Simulation summary

Mo₃Nb₄V₂ (space group No. 164), (10-10) slab, 11.6-Å-thick slab; DFT (PBEsol); surface energy: 2.96 J/m2
PdZn₃ (space group No. 139), (1 0 0) slab, 9.4-Å-thick slab; hybrid DFT (HSE06) (remark: doubtful); density of states within about 0.2 eV of the Fermi level: 0.205 states/eV per atom
Pt2SSe3, neutral Pt-on-Se antisite (site 1 of 2) in a sheet, 24-atom cell; MS2 (remark: doubtful); ionization energy: 5.96 eV
AlK₂LiP₂ (space group No. 72); hybrid DFT (HSE06); mean electron mass: 0.53 m_e
AgCu2 (space group I4/mmm), (110) surface, 9.6 Å film; vdW-DF-C09; calculated band gap: 0.00 eV
Ti2CoNiSi2 (space group Pmc21), neutral Ni-on-Ti antisite (next to 4 Co, 2 Ni and 5 Si), 24-atom cell; HSE03 (remark: doubtful: the average over energy may be far from the value at the Fermi level itself, and can even change the other way); density of states within about 0.4 eV of the Fermi level: 0.531 states/eV per atom
CaYCu2Ga4 (space group Amm2), (110) surface, 8.9 Å film; HSEsol; calculated band gap: 0.00 eV
La₄Se₃Sn (space group No. 139), Ti on the Sn site, site fraction 1/4; DFT (r2SCAN) (remark: doubtful: the run may have ended in a false, metastable or unconverged electronic or spin state); substitution energy: 4.37 eV
CoNi₅Rh₄ (space group No. 12), (1 0 0) slab, 12.8-Å-thick slab; DFT-LDA (remark: doubtful: it includes the strain energy of another functional's geometry); surface energy: 3.04 J/m2
KLi2F3 (space group I4/mmm); DFT (PBEsol); energy of formation: -2.86 eV/atom
Ir2ZnGa (space group Fm-3m); r²SCAN+SOC (remark: doubtful); density of states within about 0.4 eV of the Fermi level: 0.314 states/eV per atom
Mg3AuAg2, (101) film, about 9 Å thick ({310} on the underlying cubic axes), with Cd for the outermost Ag; hybrid DFT (HSE06); work function: 3.63 eV
O₇P₂V (space group No. 15), Nb on the vanadium site, site fraction 1/4; DFT (PBEsol); net spin moment of the cell: 4 μB; largest spin moment on one atom: 0.826 μB
InMgYZn₂ (space group No. 22); MACE-MPA-0 (machine-learned potential); elastic Debye temperature: 282.7 K
N₃Ta₂W (space group No. 143), Hf on the W site, site fraction 1/6; hybrid DFT (HSE06); substitution energy: -4.86 eV
GeSi₂Ti₅ (space group No. 69), Sn on the Si site, site fraction 1/8; hybrid DFT (HSE06) (remark: doubtful: it includes the strain energy of another functional's geometry); substitution energy: 1.99 eV
Al₃Ru₂ (space group No. 139), As on the Al site (next to 9 Al and 5 Ru), site fraction 1/27; PET-OMat-S (machine-learned potential); substitution energy: 0.18 eV
Ru3Ga (space group P63/mmc); LAK; volume: 14.3 Å³/atom
PtSi2 (space group Pnnm), Ga substituting for Si, 1 in 16; PET-OMat-S (machine-learned potential); substitution energy: 0.15 eV
CuGaO₄Sn₂ (space group No. 12), (1 0 0) slab, 5.6-Å-thick slab; DFT (PBEsol); ionization energy: 4.53 eV
beta-OPb, Pd on the Pb site, site fraction 1/16; DD-RSH-CAM; calculated widest gap near the Fermi level: 3.102 eV; calculated gap between filled and empty levels: 3.102 eV; vs measured: undoped OPb (β-OPb massicot, orthorhombic, Pbcm): band gap 2.7 eV
Ca₂MnN₄W (space group No. 31), neutral Mn antisite on the Ca site, 32 atoms per supercell; PBEsol+DMFT; largest lasting moment of a d shell in the paramagnet: 4.752 μB; largest instantaneous moment of a d shell: 4.779 μB
Sc6PtSn2 (space group P31m); hybrid DFT (HSE06); density of states within about 0.4 eV of the Fermi level: 0.782 states/eV per atom
Pd₃Se (space group No. 63), (1 0 0) slab, 7.7-Å-thick slab; HISS; work function: 4.47 eV
CuMnSrTe₃ (space group No. 11); r²SCAN+rVV10 (remark: doubtful: it includes the strain energy of another functional's geometry); energy of formation: -0.84 eV/atom
Co₃Cu, (11-20) thin film, ≈7-Å-thick layer, film plane {110} in the underlying cubic frame, outermost Cu exchanged for Pt; DFT (PBEsol); net moment: 1.30 μB/atom
D022 NbPd₃, Hf on the Nb site, site fraction 1/9; vdW-DF2 (remark: doubtful: it includes the strain energy of another functional's geometry); substitution energy: -1.64 eV
IrRhAl4 (space group C2/m), (010) surface, 5.4 Å film; vdW-DF3-opt2 (remark: doubtful); density of states within about 0.2 eV of the Fermi level: 0.600 states/eV per atom
Ge₂InKO₆ (space group No. 15), (0 0 1) slab, 5.4-Å-thick slab; r²SCAN+D3(BJ)-ATM; calculated band gap: 1.54 eV
MnP-type PtSi, Al on the Pt site, site fraction 1/16; hybrid DFT (HSE06) (remark: doubtful); density of states within about 0.4 eV of the Fermi level: 0.194 states/eV per atom
1T-S₂Zr; MGGAC; calculated band gap: 1.45 eV; vs measured: band gap 1.7 eV
Hf₂NZn (space group No. 63); DFT (r2SCAN); lattice constant a: 3.220 Å; lattice constant b: 5.581 Å; lattice constant c: 13.83 Å; density: 11.66 g/cm³; mean distance to the nearest neighbour: 2.399 Å; mean distance from Hf to its 3 nearest neighbours: 2.233 Å